First-principles data

| formula | space group | case | method | remark | result |
|---|---|---|---|---|---|
| monoclinic HfO2 | P2_1/c | Sn atom occupying a Hf lattice site next to a Ta atom occupying a Hf lattice site, net magnetization 0 μB (q = +1), 1 μB (q = 0), metastable geometry for q = 0 | HISS | one charge is never the lowest (negative U); such barriers missed their lab check, and real ones can be far lower | activation barrier for capture of an electron at charge +1, Marcus model 0.05 eV |
| α-quartz SiO2 | - | Zr atom occupying a Si lattice site next to a Zr atom occupying a Si lattice site, net magnetization 0 μB (q = 0), 1 μB (q = -1), metastable geometry for q = -1 | r2SCAN meta-GGA | the same atoms are lower as another defect; the pair isn't bound at some charges; one vibration describes it poorly; from an extrapolated curve; such barriers missed their lab check, and real ones can be far lower | activation barrier for capture of an electron at charge 0, Marcus model 0.27 eV |
| zinc-blende GaAs | F-43m | W on Ga's site, net spin 2 μB at charge +1 and 1 μB at charge 0 | HISS | the spin is unsure; such barriers missed their lab check, and real ones can be far lower | activation barrier for capture of an electron at charge +1, Marcus model 1.06 eV |
| 4H-SiC | - | Mg atom occupying a Si lattice site next to a Si-on-C antisite defect, on the hexagonal site of Si and the quasi-cubic site of C, magnetic moment 2 μB at charge +2 and 1 μB at charge +1, metastable configuration at charge +2 | HSE06 hybrid DFT | it has rearranged away from the named sites; one charge is never the lowest (negative U); such barriers missed their lab check, and real ones can be far lower | activation barrier for capture of an electron at charge +2, Marcus model 1.05 eV; classical thermal barrier for hole capture from the 1D configuration-coordinate model, starting charge state +1 0.04 eV; hole capture barrier from Marcus theory (initial charge state +1) 0.01 eV |
| Si | - | substitutional As dopant next to a Cl interstitial, net magnetization 1 μB (q = +1), 0 μB (q = 0), metastable geometry for q = 0 | DD-r²SCAN | one charge is never the lowest (negative U); other motions may carry the capture; one vibration describes it poorly; such barriers missed their lab check, and real ones can be far lower | hole capture barrier from Marcus theory (initial charge state 0) 0.30 eV |
| cubic Y2O3 | Ia-3 | Bi on Y's site, on the Y site with 6 O neighbours at a mean 2.28 Å, net spin 1 μB at charge +1 and 0 μB at charge 0 | r2SCAN meta-GGA | one charge is never the lowest (negative U); the host also self-traps holes; such barriers missed their lab check, and real ones can be far lower | hole capture barrier from Marcus theory (initial charge state 0) 0.00 eV |
| bixbyite In2O3 | Ia-3 | N atom occupying an O lattice site next to a H interstitial, net magnetization 0 μB (q = +2), 1 μB (q = +1), metastable geometry for q = +2 | HSE06 hybrid DFT | one charge is never the lowest (negative U); a lower electronic state was found; one vibration describes it poorly; the host also self-traps holes; from an extrapolated curve; such barriers missed their lab check, and real ones can be far lower | hole capture barrier from Marcus theory (initial charge state +1) 0.22 eV |
| hexagonal La2O3 | P-3m1 | Co on La's site, net spin 4 μB at charge 0 and 3 μB at charge -1 | r2SCAN meta-GGA | the host also self-traps holes; such barriers missed their lab check, and real ones can be far lower | hole capture barrier from Marcus theory (initial charge state -1) 0.12 eV |
| beta-Ga2O3 | - | Br atom occupying an O lattice site, O site surrounded by 3 Ga atoms averaging 1.91 Å away, m_tot(q = +3) = 0 μB, m_tot(q = +2) = 1 μB | HISS | one charge is never the lowest (negative U); one vibration describes it poorly; the host also self-traps holes; from an extrapolated curve; such barriers missed their lab check, and real ones can be far lower | hole capture barrier from Marcus theory (initial charge state +2) 0.32 eV |